Simulation summary

A silicon atom occupying a gallium lattice site (SiGa) in NiGaSn [F-43m] (site fraction 1/8) was studied in r²SCAN, where its substitution energy equals 0.37 eV.

V substituting for P in CuPN2 [I-42d] (1 in 10) was studied in MACE-MPA-0 (machine-learned potential), where its substitution energy equals -0.82 eV.

An yttrium atom occupying a lanthanum lattice site (YLa) in CaLaPd5P2 [P4/mmm] (site fraction 1/4) was studied in r²SCAN, where its substitution energy equals 0.13 eV.

A sodium atom occupying a gallium lattice site (NaGa) in CsCl-type CoGa (site fraction 1/16) was studied in MS-PBEl (remark: doubtful: it includes the strain energy of another functional's geometry), where its substitution energy equals 2.34 eV.

Within rMS-RPBEl, Zn substituting for Ga in Ca2GaAl2 [C2/m] (1 in 6) (remark: doubtful: it includes the strain energy of another functional's geometry) is found to have a substitution energy of 0.50 eV.

Bi substituting for Pb (site 2 of 2) in Pb2TiSnO6 [R3] (1 in 8) was studied in r²SCAN, where its substitution energy equals 1.81 eV.

Within MS-PBEl, Ge substituting for Al in PtPdAgAl [P4mm] (1 in 8) (remark: doubtful: it includes the strain energy of another functional's geometry) is found to have a substitution energy of 1.52 eV.

A cobalt atom occupying a copper lattice site (CoCu) in Nb4Cu3 [Cmmm] (site fraction 1/12) was studied in r²SCAN, where its substitution energy equals 0.03 eV.